Calculated properties

r2SCAN+rVV10//rev-vdW-DF2 gives C<sub>2</sub>H<sub>6</sub>(ads) → C<sub>2</sub>H<sub>5</sub>(ads) + H(ads) on Al/Cu-terminated η2-CuAl(001) in the b < c < a axis setting (remark: the same calculation in rev-vdW-DF2 missed its lab check) an energy barrier for the surface reaction from the adsorbed initial state of 1.39 eV and a transition-state level on the energy profile, with the gas-phase reactant as zero of 1.15 eV.